Relaxed structures from a DFT study of interstitial H near the interface of GeO2 on Ge(001)

They can include metastable forms and reference structures, such as a clean host or a free molecule. Learned potentials proposed many of the starting structures, and made any amorphous part.

A periodic cell (Ge124H7O63, charge -1), relaxed in r2SCAN:
194
Lattice="11.3532 0 0 0 11.3532 0 0.4811 -0.3806 28.5721" pbc="T T T"
O 4.999 4.804 0.088
H 4.339 9.295 0.072
O 5.797 0.533 0.579
O 8.558 8.313 0.724
O 3.068 2.86 0.763
H 11.238 5.335 0.984
Ge 7.229 1.317 1.321
Ge 2.047 7.427 1.311
Ge 9.775 9.49 1.302
Ge 1.955 1.645 1.446
Ge 4.267 3.979 1.483
Ge 10.238 4.323 1.536
Ge 3.874 9.169 1.506
Ge 7.494 7.151 1.641
Ge 0.201 8.404 2.66
Ge 3.051 11.18 2.718
Ge 8.652 11.191 2.678
Ge 0.177 2.704 2.8
Ge 5.858 2.688 2.793
H 6.011 5.512 2.843
Ge 2.975 5.615 2.756
Ge 5.752 8.353 2.87
Ge 8.844 5.652 2.976
Ge 6.903 4.56 3.881
Ge 4.486 1.221 4.202
Ge 10.019 1.309 4.17
Ge 1.552 4.201 4.197
Ge 1.491 9.915 4.159
Ge 7.189 9.874 4.176
Ge 4.35 6.968 4.295
Ge 10.254 7.059 4.302
Ge 8.524 2.857 5.435
Ge 3.019 2.724 5.54
Ge 2.916 8.467 5.586
Ge 8.678 8.462 5.574
Ge 11.44 11.276 5.604
Ge 0.198 5.559 5.721
Ge 5.755 5.611 5.731
Ge 5.883 11.261 5.704
Ge 1.57 1.331 6.979
Ge 7.36 1.355 7.027
Ge 10.052 4.071 6.984
Ge 7.283 7.02 7.021
Ge 4.403 9.819 7.024
Ge 4.412 4.087 7.072
Ge 1.611 7.001 7.081
Ge 10.07 9.84 7.059
Ge 2.987 -0.09 8.403
Ge 0.173 2.74 8.431
Ge 8.691 5.557 8.397
Ge 5.847 8.413 8.449
Ge 8.676 -0.099 8.494
Ge 5.877 2.691 8.454
Ge 3.022 5.556 8.485
Ge 0.146 8.399 8.458
Ge 4.405 1.302 9.847
Ge 7.268 4.177 9.835
Ge 1.593 9.833 9.833
Ge 10.135 1.315 9.879
Ge 1.579 4.133 9.89
Ge 4.458 6.981 9.886
Ge 10.07 6.966 9.861
Ge 7.247 9.829 9.899
Ge 8.709 2.786 11.241
Ge 0.203 -0.128 11.277
Ge 5.78 -0.117 11.285
Ge 3.025 2.718 11.303
Ge 5.858 5.545 11.3
Ge 11.498 5.561 11.28
Ge 3.023 8.434 11.26
Ge 8.664 8.385 11.3
Ge 7.21 1.393 12.573
Ge 1.591 7.004 12.637
Ge 1.635 1.252 12.718
Ge 4.43 4.147 12.739
Ge 10.108 4.153 12.743
Ge 7.243 6.965 12.733
Ge 10.134 9.804 12.678
Ge 4.389 9.829 12.771
Ge 8.633 -0.04 13.883
Ge 5.862 2.719 14.148
Ge 11.576 2.677 14.083
Ge 2.971 5.599 14.085
Ge 11.587 8.381 14.128
Ge 8.687 5.594 14.164
Ge 5.788 8.363 14.151
Ge 2.999 -0.123 14.278
Ge 7.327 9.854 15.312
Ge 10.073 1.236 15.371
Ge 1.636 4.11 15.491
Ge 7.271 4.159 15.573
Ge 4.279 7.011 15.622
Ge 10.189 6.954 15.568
Ge 4.532 1.257 15.655
Ge 1.564 9.766 15.732
Ge 9.175 8.935 16.576
Ge 10.896 10.756 16.73
Ge 8.96 2.871 16.784
Ge 3.345 3.029 16.917
Ge 11.365 5.253 16.894
Ge 5.647 5.45 16.885
Ge 6.039 11.12 16.901
O 10.121 4.072 17.332
Ge 2.959 8.386 17.286
O 4.498 4.247 17.537
H 6.921 0.606 17.822
H 0.6 5.623 18.236
O 6.395 6.428 18.182
O 8.413 8.819 18.191
O 8.476 2.141 18.335
O 10.809 0.151 18.358
O 2.532 2.457 18.389
Ge 4.715 9.711 18.383
O 2.114 7.42 18.598
O 3.964 11.073 19.243
O 10.693 7.487 19.349
O 6.745 3.889 19.555
O 5.522 8.738 19.645
Ge 6.369 7.212 19.748
Ge 9.209 8.389 19.681
O 1.12 9.732 19.689
Ge 8.255 3.008 19.825
Ge 0.975 7.993 19.811
Ge 11.086 10.783 19.914
Ge 2.618 2.949 20.061
O 9.634 4.004 20.187
O 3.849 4.16 20.299
O 1.126 3.745 20.461
O 7.971 7.452 20.46
O 9.728 9.837 20.529
Ge 5.514 4.398 20.714
Ge 3.982 0.213 20.904
O 5.648 6.125 20.934
O 11.516 0.721 20.97
O 2.879 1.55 21.07
O 8.049 1.9 21.16
O 5.611 0.687 21.326
Ge 10.966 3.885 21.31
O 1.262 7.583 21.487
O 3.511 10.209 21.884
Ge 6.579 1.904 22.112
O 10.903 5.423 22.087
O 5.89 3.516 22.18
O 10.694 2.737 22.589
O 5.695 8.4 22.58
Ge 11.253 1.086 22.659
Ge 0.437 6.725 22.788
O 10.075 -0.024 23.25
Ge 4.429 9.485 23.176
O 3.402 2.851 23.618
O 10.454 7.558 23.609
O 1.307 0.978 23.692
O 6.984 1.52 23.747
O 7.715 6.414 23.696
Ge 6.125 7.167 23.78
O 1.716 6.243 23.884
H 3.927 3.555 24.019
O 4.678 6.133 23.96
O 3.23 8.617 24.102
O 5.029 10.822 24.132
Ge 6.566 0.086 24.648
Ge 2.105 2.24 24.609
Ge 9.247 6.721 24.605
Ge 3.194 6.93 24.558
O 7.93 10.345 24.599
Ge 9.527 -0.291 24.898
O 0.978 3.539 24.885
O 10.051 5.24 25.086
O 6.04 8.224 25.184
O 10.465 9.767 25.57
H 9.496 0.967 25.741
O 2.808 1.538 26.045
Ge 11.235 4.311 25.99
O 8.743 7.621 26.029
O 6.426 0.657 26.293
O 3.098 6.701 26.287
O 1.692 10.224 26.42
Ge 7.099 7.987 26.546
O 10.374 3.011 26.8
O 0.483 7.742 26.891
Ge 11.544 9.458 26.885
Ge 2.657 0.153 27.086
O 0.86 5.119 27.201
O 6.399 6.575 27.279
Ge 1.749 6.636 27.443
O 4.198 10.754 27.439
O 6.919 9.442 27.495
Ge 5.938 10.913 27.556
O 8.132 4.354 27.695
Ge 9.363 3.217 28.24
O 10.859 9.945 28.421
O 1.771 0.596 28.523
O 8.6 1.644 28.523
Ge 6.942 5.404 28.482

A periodic cell (Ge124H7O63, charge -1), relaxed in r2SCAN:
194
Lattice="11.3532 0 0 0 11.3532 0 0.4811 -0.3806 28.5721" pbc="T T T"
H 4.31 9.286 0.071
O 5.804 0.528 0.598
O 8.576 8.214 0.809
O 3.265 2.937 0.988
H 11.133 5.416 1.039
Ge 7.208 1.359 1.336
Ge 2.005 7.445 1.319
Ge 9.743 9.454 1.326
Ge 2.07 1.755 1.458
Ge 3.842 9.172 1.506
Ge 4.517 4.252 1.586
Ge 10.177 4.342 1.553
Ge 7.377 7.054 1.606
H 5.705 5.456 2.199
Ge 2.918 5.634 2.748
Ge 0.169 8.398 2.678
Ge 3.025 11.187 2.708
Ge 8.605 11.18 2.656
Ge 0.192 2.733 2.758
Ge 5.718 8.325 2.848
Ge 5.895 2.735 2.858
Ge 8.687 5.575 3.002
Ge 10.07 1.258 4.096
Ge 4.481 1.214 4.176
Ge 1.534 4.199 4.196
Ge 10.179 7.016 4.25
Ge 7.168 9.843 4.158
Ge 1.511 9.878 4.163
Ge 7.252 4.128 4.31
Ge 4.36 6.914 4.274
Ge 3.014 2.717 5.526
Ge 8.704 2.678 5.614
Ge 2.947 8.423 5.596
Ge 8.659 8.443 5.561
Ge 0.101 11.249 5.601
Ge 5.798 5.531 5.678
Ge 0.175 5.573 5.685
Ge 5.845 11.225 5.673
Ge 1.564 1.33 6.97
Ge 10.094 4.123 7.043
Ge 7.25 7.006 6.999
Ge 4.388 9.808 7.037
Ge 10.05 9.831 7.043
Ge 7.28 1.29 7.062
Ge 4.39 4.097 7.056
Ge 1.582 7 7.074
Ge 2.968 -0.094 8.404
Ge 0.177 2.722 8.448
Ge 8.653 5.572 8.409
Ge 5.83 8.396 8.446
Ge 5.838 2.703 8.458
Ge 2.996 5.554 8.475
Ge 11.48 8.402 8.454
Ge 8.667 11.237 8.5
Ge 7.251 4.167 9.84
Ge 1.577 9.828 9.833
Ge 4.384 1.295 9.851
Ge 10.118 1.308 9.885
Ge 1.571 4.133 9.897
Ge 4.435 6.973 9.883
Ge 10.055 6.969 9.863
Ge 7.226 9.814 9.899
Ge 8.693 2.78 11.246
Ge 5.763 -0.124 11.284
Ge 11.541 -0.135 11.28
Ge 3.01 2.713 11.31
Ge 5.837 5.538 11.298
Ge 11.481 5.559 11.281
Ge 3.006 8.428 11.26
Ge 8.649 8.382 11.305
Ge 7.191 1.386 12.574
Ge 1.575 7.001 12.64
Ge 1.616 1.249 12.722
Ge 4.413 4.146 12.745
Ge 10.092 4.152 12.744
Ge 7.222 6.96 12.73
Ge 10.119 9.801 12.684
Ge 4.371 9.825 12.77
Ge 8.616 -0.042 13.885
Ge 5.844 2.715 14.149
Ge 11.559 2.678 14.086
Ge 2.954 5.597 14.089
Ge 11.573 8.378 14.131
Ge 8.669 5.593 14.164
Ge 5.771 8.36 14.151
Ge 2.982 -0.125 14.278
Ge 7.309 9.852 15.313
Ge 10.054 1.236 15.372
Ge 1.618 4.109 15.496
Ge 7.254 4.157 15.573
Ge 4.262 7.011 15.624
Ge 10.17 6.954 15.569
Ge 4.515 1.256 15.654
Ge 1.548 9.766 15.733
Ge 9.159 8.936 16.578
Ge 10.88 10.757 16.729
Ge 8.942 2.869 16.788
Ge 3.331 3.027 16.919
Ge 11.347 5.256 16.896
Ge 5.633 5.451 16.886
Ge 6.024 11.121 16.899
O 10.099 4.077 17.329
Ge 2.947 8.392 17.288
O 4.484 4.246 17.534
H 6.909 0.614 17.813
H 0.578 5.63 18.238
O 6.382 6.432 18.177
O 8.401 8.824 18.193
O 8.467 2.142 18.342
O 10.788 0.153 18.354
O 2.523 2.452 18.391
Ge 4.704 9.715 18.386
O 2.099 7.429 18.598
O 3.957 11.075 19.248
O 10.683 7.497 19.351
O 6.746 3.896 19.557
O 5.513 8.74 19.642
Ge 6.358 7.213 19.747
Ge 9.198 8.395 19.684
O 1.105 9.746 19.688
Ge 8.253 3.013 19.831
Ge 0.964 8.007 19.816
Ge 11.07 10.794 19.915
Ge 2.612 2.945 20.064
O 9.633 4.01 20.188
O 3.851 4.148 20.297
O 1.123 3.751 20.453
O 7.96 7.452 20.458
O 9.714 9.846 20.531
Ge 5.512 4.397 20.717
Ge 3.977 0.217 20.911
O 5.635 6.126 20.929
O 11.493 0.743 20.96
O 2.86 1.542 21.069
O 8.05 1.906 21.167
O 5.605 0.711 21.314
Ge 10.967 3.898 21.311
O 1.262 7.602 21.489
O 3.514 10.21 21.889
Ge 6.579 1.911 22.12
O 10.914 5.441 22.075
O 5.898 3.528 22.187
O 10.701 2.755 22.595
O 5.691 8.398 22.567
Ge 11.257 1.103 22.655
Ge 0.448 6.736 22.793
Ge 4.438 9.489 23.18
O 10.087 -0.013 23.251
O 3.401 2.884 23.573
O 10.467 7.566 23.616
O 1.319 0.994 23.673
O 7.728 6.426 23.705
O 6.987 1.526 23.752
Ge 6.139 7.184 23.783
O 1.735 6.25 23.876
H 3.95 3.561 23.988
O 4.697 6.149 23.984
O 3.244 8.628 24.121
O 5.046 10.839 24.111
Ge 2.131 2.25 24.587
Ge 9.263 6.726 24.614
Ge 3.204 6.938 24.572
O 7.951 10.357 24.602
Ge 6.579 0.088 24.654
Ge 9.542 -0.269 24.903
O 1.008 3.546 24.899
O 10.072 5.242 25.079
O 6.073 8.284 25.156
O 10.488 9.8 25.583
H 9.505 0.996 25.733
O 2.884 1.52 25.98
Ge 11.247 4.307 25.994
O 8.766 7.643 26.03
O 6.451 0.652 26.301
O 3.095 6.697 26.297
Ge 7.114 8.007 26.526
O 1.695 10.262 26.491
O 10.404 2.991 26.798
O 0.496 7.76 26.871
Ge 11.548 9.474 26.91
Ge 2.696 0.195 27.092
O 0.845 5.128 27.218
O 6.395 6.563 27.17
Ge 1.739 6.643 27.448
O 4.22 10.754 27.434
O 6.928 9.433 27.518
O 8.195 4.386 27.613
Ge 5.957 10.918 27.57
Ge 9.368 3.221 28.219
Ge 6.928 5.375 28.362
O 1.863 0.763 28.511
O 8.578 1.664 28.524
O 5.519 4.321 28.499
O 10.845 9.919 28.45

A periodic cell (Ge124H7O63, charge +1), relaxed in r2SCAN:
194
Lattice="11.3532 0 0 0 11.3532 0 0.4811 -0.3806 28.5721" pbc="T T T"
H 4.375 9.266 0.037
O 5.781 0.594 0.572
O 3.215 2.737 0.799
O 8.564 8.195 0.783
H 11.158 5.418 1.009
Ge 3.959 4.248 1.236
Ge 1.97 7.518 1.233
Ge 7.238 1.337 1.266
Ge 9.733 9.461 1.289
Ge 1.938 1.613 1.434
Ge 10.183 4.352 1.505
Ge 3.866 9.171 1.456
Ge 7.435 7.088 1.661
H 5.162 3.751 2.358
Ge 8.603 11.171 2.642
Ge 0.166 2.738 2.742
Ge 0.167 8.427 2.655
Ge 3.056 11.163 2.69
Ge 2.81 5.744 2.756
Ge 5.729 8.355 2.841
Ge 6.108 2.628 3.03
Ge 8.757 5.583 3.015
Ge 10.083 1.236 4.09
Ge 4.461 1.209 4.197
Ge 1.538 4.166 4.191
Ge 7.186 9.846 4.171
Ge 1.535 9.868 4.151
Ge 4.423 6.888 4.258
Ge 10.222 7.041 4.26
Ge 7.356 4.176 4.406
Ge 3.029 2.725 5.548
Ge 2.971 8.395 5.576
Ge 8.685 8.448 5.57
Ge 0.129 11.239 5.597
Ge 8.771 2.654 5.656
Ge 5.822 5.527 5.726
Ge 0.208 5.578 5.686
Ge 5.863 11.224 5.681
Ge 1.574 1.324 6.978
Ge 7.28 7.023 7.018
Ge 4.405 9.792 7.03
Ge 7.296 1.29 7.076
Ge 4.406 4.09 7.084
Ge 10.141 4.13 7.065
Ge 1.617 6.991 7.081
Ge 10.076 9.834 7.05
Ge 2.985 -0.106 8.4
Ge 8.679 5.571 8.417
Ge 0.207 2.72 8.469
Ge 5.859 2.697 8.477
Ge 3.018 5.554 8.496
Ge 0.153 8.399 8.454
Ge 5.851 8.404 8.459
Ge 8.69 11.236 8.509
Ge 7.274 4.167 9.848
Ge 1.595 9.825 9.839
Ge 4.401 1.282 9.856
Ge 10.136 1.308 9.896
Ge 1.597 4.131 9.917
Ge 4.46 6.975 9.895
Ge 10.082 6.968 9.869
Ge 7.25 9.818 9.911
Ge 0.207 -0.138 11.286
Ge 5.783 -0.126 11.294
Ge 3.034 2.705 11.319
Ge 8.712 2.78 11.255
Ge 5.861 5.538 11.306
Ge 11.501 5.557 11.291
Ge 3.026 8.43 11.267
Ge 8.673 8.381 11.309
Ge 7.208 1.389 12.582
Ge 1.595 7.002 12.644
Ge 1.635 1.246 12.728
Ge 4.437 4.143 12.749
Ge 7.245 6.961 12.736
Ge 10.139 9.8 12.691
Ge 10.11 4.152 12.752
Ge 4.39 9.825 12.779
Ge 8.633 -0.043 13.887
Ge 11.576 2.676 14.089
Ge 2.975 5.597 14.087
Ge 0.24 8.377 14.135
Ge 5.864 2.716 14.159
Ge 8.689 5.595 14.17
Ge 5.79 8.358 14.155
Ge 3.001 -0.125 14.285
Ge 7.325 9.852 15.314
Ge 10.068 1.237 15.372
Ge 1.637 4.112 15.49
Ge 7.272 4.163 15.579
Ge 4.279 7.011 15.625
Ge 10.192 6.954 15.573
Ge 4.532 1.257 15.664
Ge 1.564 9.767 15.736
Ge 9.174 8.934 16.576
Ge 10.893 10.757 16.725
Ge 8.959 2.873 16.789
Ge 3.341 3.031 16.919
Ge 11.369 5.254 16.899
Ge 5.646 5.454 16.893
Ge 6.043 11.12 16.903
O 10.126 4.07 17.324
Ge 2.962 8.396 17.29
O 4.496 4.247 17.53
H 6.933 0.615 17.809
H 0.607 5.625 18.238
O 6.378 6.444 18.181
O 8.41 8.818 18.185
O 10.796 0.156 18.344
O 8.463 2.153 18.335
O 2.508 2.478 18.382
Ge 4.716 9.722 18.391
O 2.107 7.429 18.586
O 3.964 11.093 19.232
O 10.689 7.49 19.342
O 6.731 3.906 19.552
Ge 9.204 8.39 19.679
O 5.516 8.75 19.652
O 1.112 9.743 19.675
Ge 8.241 3.027 19.823
Ge 6.362 7.222 19.754
Ge 0.968 8.005 19.802
Ge 11.074 10.789 19.903
Ge 2.599 2.972 20.054
O 9.622 4.024 20.177
O 3.837 4.176 20.291
O 1.116 3.781 20.461
O 7.965 7.457 20.46
O 9.723 9.84 20.523
Ge 5.5 4.412 20.712
Ge 3.965 0.237 20.893
O 5.64 6.139 20.942
O 11.489 0.738 20.953
O 2.851 1.564 21.054
O 8.037 1.919 21.157
O 5.592 0.696 21.339
Ge 10.951 3.909 21.302
O 1.26 7.593 21.478
O 3.488 10.233 21.873
Ge 6.565 1.921 22.104
O 10.879 5.437 22.1
O 5.869 3.53 22.18
Ge 11.204 1.098 22.635
O 10.69 2.761 22.587
O 5.682 8.428 22.574
Ge 0.424 6.745 22.773
O 9.999 0.009 23.217
Ge 4.409 9.512 23.159
O 3.408 2.771 23.596
O 10.45 7.583 23.609
O 1.235 0.956 23.703
O 6.98 1.532 23.739
O 7.702 6.44 23.71
Ge 6.111 7.194 23.767
O 1.691 6.267 23.892
H 3.905 3.511 23.965
O 4.668 6.156 23.963
O 3.213 8.643 24.092
O 4.998 10.833 24.147
Ge 3.179 6.955 24.532
Ge 6.535 0.112 24.637
Ge 2.082 2.211 24.574
Ge 9.242 6.749 24.595
O 7.897 10.361 24.646
Ge 9.495 -0.254 24.874
O 1.018 3.565 24.863
O 10.04 5.268 25.104
O 6.016 8.251 25.179
O 10.484 9.821 25.522
H 9.48 0.996 25.727
Ge 11.248 4.321 25.944
O 2.757 1.502 26.028
O 8.741 7.656 26.028
O 6.376 0.701 26.283
O 3.074 6.738 26.275
Ge 7.099 8.049 26.517
O 1.711 10.123 26.515
O 10.396 3.011 26.761
O 11.742 7.716 26.878
Ge 11.492 9.442 26.861
Ge 2.631 0.128 27.073
O 0.865 5.102 27.196
O 6.394 6.644 27.29
Ge 1.699 6.65 27.377
O 6.904 9.482 27.508
O 4.176 10.782 27.509
Ge 5.917 10.955 27.544
O 8.14 4.376 27.61
Ge 9.368 3.238 28.171
Ge 6.962 5.417 28.396
O 10.764 9.907 28.392
O 1.744 0.64 28.5
O 8.591 1.675 28.48
O 5.516 4.364 28.537

A periodic cell (Ge124H7O63, net moment 1 μB), relaxed in r2SCAN:
194
Lattice="11.3532 0 0 0 11.3532 0 0.4811 -0.3806 28.5721" pbc="T T T"
O 4.855 4.936 0.048
H 4.355 9.269 0.057
O 5.795 0.565 0.583
O 3.115 2.822 0.793
O 8.569 8.203 0.789
H 11.113 5.405 0.997
Ge 7.258 1.32 1.274
Ge 2.026 7.436 1.279
Ge 9.75 9.454 1.3
Ge 1.942 1.635 1.438
Ge 4.202 4.06 1.449
Ge 10.136 4.355 1.525
Ge 3.862 9.162 1.482
H 6.938 4.133 1.576
Ge 7.441 7.073 1.644
Ge 6.174 3.093 2.543
Ge 0.202 8.414 2.645
Ge 0.152 2.748 2.742
Ge 3.07 11.185 2.696
Ge 8.6 11.156 2.661
Ge 2.906 5.635 2.763
Ge 5.731 8.335 2.846
Ge 8.758 5.614 3.064
Ge 4.506 1.288 4.119
Ge 10.062 1.254 4.088
Ge 1.532 9.888 4.143
Ge 1.52 4.191 4.195
Ge 7.178 9.838 4.173
Ge 4.394 6.896 4.272
Ge 10.236 7.074 4.263
Ge 7.304 4.194 4.391
Ge 3.025 2.734 5.514
Ge 8.717 2.668 5.632
Ge 2.961 8.421 5.574
Ge 8.683 8.46 5.575
Ge 0.117 11.258 5.587
Ge 5.852 11.271 5.635
Ge 0.194 5.592 5.688
Ge 5.804 5.55 5.734
Ge 1.577 1.336 6.961
Ge 10.107 4.139 7.042
Ge 7.276 7.03 7.019
Ge 4.401 9.828 7.007
Ge 10.072 9.85 7.048
Ge 7.283 1.293 7.071
Ge 4.388 4.098 7.073
Ge 1.61 7.003 7.077
Ge 2.979 -0.089 8.392
Ge 0.192 2.737 8.444
Ge 8.669 5.58 8.417
Ge 0.147 8.411 8.45
Ge 5.845 8.427 8.442
Ge 8.683 -0.105 8.505
Ge 5.846 2.708 8.465
Ge 3.01 5.565 8.49
Ge 7.263 4.174 9.842
Ge 1.592 9.836 9.832
Ge 4.394 1.295 9.851
Ge 10.133 1.323 9.884
Ge 1.583 4.141 9.904
Ge 4.454 6.991 9.882
Ge 10.076 6.978 9.864
Ge 7.243 9.828 9.904
Ge 8.706 2.79 11.248
Ge 0.201 -0.125 11.277
Ge 5.777 -0.115 11.288
Ge 3.021 2.717 11.309
Ge 5.851 5.551 11.297
Ge 11.494 5.566 11.286
Ge 3.021 8.439 11.26
Ge 8.665 8.39 11.304
Ge 7.205 1.395 12.576
Ge 1.591 7.009 12.639
Ge 1.628 1.255 12.723
Ge 4.427 4.153 12.74
Ge 10.104 4.16 12.748
Ge 7.239 6.968 12.73
Ge 10.134 9.809 12.682
Ge 4.385 9.833 12.773
Ge 8.629 -0.036 13.885
Ge 5.856 2.724 14.149
Ge 11.57 2.683 14.086
Ge 2.967 5.603 14.086
Ge 11.587 8.386 14.129
Ge 8.681 5.601 14.166
Ge 5.785 8.366 14.151
Ge 2.995 -0.118 14.279
Ge 7.322 9.858 15.312
Ge 10.065 1.242 15.372
Ge 1.631 4.116 15.492
Ge 7.264 4.166 15.574
Ge 4.275 7.017 15.621
Ge 10.187 6.96 15.567
Ge 4.527 1.262 15.656
Ge 1.56 9.772 15.733
Ge 9.171 8.94 16.575
Ge 10.891 10.762 16.727
Ge 8.952 2.876 16.787
Ge 3.339 3.034 16.918
Ge 11.361 5.26 16.895
Ge 5.641 5.457 16.887
Ge 6.036 11.125 16.899
O 10.114 4.08 17.323
Ge 2.958 8.397 17.287
O 4.49 4.254 17.531
H 6.923 0.619 17.809
H 0.596 5.629 18.236
O 6.383 6.442 18.176
O 8.411 8.821 18.186
O 8.466 2.152 18.336
O 10.795 0.156 18.351
O 2.522 2.463 18.385
Ge 4.714 9.721 18.389
O 2.106 7.43 18.588
O 3.965 11.086 19.239
O 10.69 7.49 19.345
O 6.739 3.903 19.555
O 5.519 8.747 19.647
Ge 6.361 7.217 19.75
Ge 9.205 8.389 19.68
O 1.111 9.742 19.679
Ge 8.248 3.023 19.827
Ge 0.97 8.003 19.807
Ge 11.074 10.788 19.909
Ge 2.607 2.955 20.058
O 9.63 4.019 20.18
O 3.845 4.16 20.296
O 1.12 3.762 20.451
O 7.965 7.451 20.455
O 9.721 9.839 20.526
Ge 5.507 4.405 20.717
Ge 3.976 0.227 20.902
O 5.634 6.133 20.932
O 11.492 0.734 20.959
O 2.858 1.551 21.063
O 8.046 1.915 21.161
O 5.604 0.706 21.324
Ge 10.961 3.901 21.304
O 1.268 7.591 21.48
O 3.513 10.217 21.876
Ge 6.576 1.915 22.114
O 10.902 5.435 22.089
O 5.885 3.527 22.185
Ge 11.223 1.096 22.647
O 10.694 2.755 22.586
O 5.703 8.412 22.582
Ge 0.445 6.735 22.782
O 10.025 0.005 23.235
Ge 4.433 9.497 23.168
O 3.401 2.806 23.615
O 10.469 7.572 23.611
O 1.268 0.961 23.69
O 6.99 1.524 23.746
O 7.725 6.436 23.716
Ge 6.134 7.188 23.79
O 1.723 6.251 23.881
H 3.916 3.519 24.011
O 4.691 6.151 23.977
O 3.234 8.632 24.098
O 5.029 10.832 24.13
Ge 6.562 0.098 24.65
Ge 2.09 2.213 24.597
Ge 9.263 6.744 24.61
Ge 3.199 6.946 24.551
O 7.928 10.355 24.642
Ge 9.528 -0.271 24.896
O 0.988 3.533 24.885
O 10.061 5.265 25.112
O 6.05 8.255 25.19
O 10.519 9.8 25.525
H 9.513 0.977 25.752
O 2.782 1.486 26.027
Ge 11.246 4.312 25.985
O 8.768 7.663 26.031
O 6.401 0.677 26.294
O 3.09 6.731 26.285
Ge 7.121 8.023 26.54
O 1.725 10.123 26.511
O 10.373 3.022 26.794
O 11.781 7.704 26.908
Ge 11.518 9.427 26.881
Ge 2.646 0.122 27.09
O 0.888 5.092 27.207
O 6.428 6.607 27.271
Ge 1.736 6.63 27.421
O 6.927 9.462 27.519
O 4.196 10.766 27.49
O 8.026 4.268 27.611
Ge 5.936 10.931 27.559
Ge 9.312 3.201 28.195
Ge 6.905 5.37 28.427
O 10.77 9.902 28.396
O 1.752 0.619 28.511
O 8.669 1.569 28.466
